Calculated properties

Compound  System  Method  Remark  Harmonic frequency ω [1/cm]  Anharmonic frequency (Morse estimate) [1/cm]  Vibrational wavenumber in the harmonic approximation with hydrogen exchanged for deuterium [1/cm]
amorphous SiO2 surface carrying 4.1 × 10¹⁴ OH/cm²  band of the O-H stretch of OH bonded to Si (one mode per cell) at the reacting site after the step O-H* + O-Ru(EtCp)* → (O)2Ru* + EtCpH (earlier: Ru(EtCp)(dmpd) binds at O-H and loses dmpd as Hdmpd; dmpd = 2,4-dimethylpentadienyl), cell area 1.5 nm²  r2SCAN+rVV10  such values missed their lab check in r2SCAN+rVV10; one small patch, and a learned potential made the glass; the product may have lower forms  3822  3634  2785